First-principles data

- orthorhombic Sc₄BiSe₃ (Pmmm): PBEsol+SOC electronic density of states near the Fermi level (within about 0.2 eV) 0.583 states/eV per atom
- rhombohedral Sn₂Te₃ (R3̄m), +1.5% biaxial strain in the (0001) plane: r2SCAN+rVV10 (remark: doubtful: it relaxed to a cell whose proportions differ from the given one's by over 8%) electronic density of states near the Fermi level (within about 0.2 eV) 0.209 states/eV per atom, strain energy per atom 3.639 meV/atom, avg. in-plane stress (+ = tension) 1.123 GPa
- tetragonal HfMn₂As₂ (I4/mmm), +1% biaxial strain in the (110) plane: MS1 electronic density of states near the Fermi level (within about 0.2 eV) 0.729 states/eV per atom
- monoclinic Ca₂Cu₃PdGe₂P₂ (C2): r²SCAN electronic density of states near the Fermi level (within about 0.2 eV) 0.259 states/eV per atom
- orthorhombic HfTi₂Ga₄ (Immm): PBEsol electronic density of states near the Fermi level (within about 0.2 eV) 0.463 states/eV per atom
- RhPt5Ru4 (P4/mmm): HSE06 (remark: doubtful) electronic density of states near the Fermi level (within about 0.2 eV) 1.011 states/eV per atom
- Sn (R-3m): BEEF-vdW electronic density of states near the Fermi level (within about 0.2 eV) 0.577 states/eV per atom, average vF 11.86 10⁵ m/s
- La4In2O (I4/mmm): PBEsol electronic density of states near the Fermi level (within about 0.2 eV) 0.871 states/eV per atom, shear modulus (VRH average) 17.59 GPa, Hill-averaged Young's modulus 47.84 GPa, single-crystal elastic constant C11 108.9 GPa, single-crystal elastic constant C12 38.44 GPa, single-crystal elastic constant C13 40.66 GPa
- tetragonal Mn₂FeCoC₄ (I4̄), -2.4% uniaxial strain along [001]: SOGGA electronic density of states near the Fermi level (within about 0.2 eV) 0.446 states/eV per atom, spin polarization around the Fermi energy -87.04 %, maximum local spin moment 0.699 Bohr magnetons
- tetragonal NpCuSbO (P4/nmm), +1.8% shear strain between [110] and [001]: PBEsol electronic density of states near the Fermi level (within about 0.2 eV) 1.517 states/eV per atom, spin polarization around the Fermi energy 87.70 %, maximum local spin moment 3.436 Bohr magnetons, strain energy per atom 0.894 meV/atom, τ 0.933 GPa
- LaPdSi2 (Cmcm), +2.25% biaxial strain in the (001) plane: r²SCAN electronic density of states near the Fermi level (within about 0.2 eV) 0.395 states/eV per atom, strain energy per atom 10.57 meV/atom, avg. in-plane stress (+ = tension) 3.739 GPa
- trigonal VZrS₂Se₂ (P3̄m1), at 2 GPa: rev-vdW-DF2 (remark: doubtful: the average over energy may be far from the value at the Fermi level itself, and can even change the other way) electronic density of states near the Fermi level (within about 0.2 eV) 0.363 states/eV per atom, spin polarization around the Fermi energy 34.91 %